Formula	Case	Functional	Eckart tunneling factor at the highest transition state (100 °C)	Eckart tunneling factor at the highest transition state (200 °C)	Eckart tunneling factor at the highest transition state (300 °C)	Eckart tunneling factor at the highest transition state (400 °C)
gas-phase reaction of Pt(CH3)2(cod) with Si2Cl6 giving Pt(SiCl3)(CH3)(cod) and SiCl3CH3	cod: 1,5-cyclooctadiene	ωB97M-V//ωB97X-D3(BJ)	1	1	1	1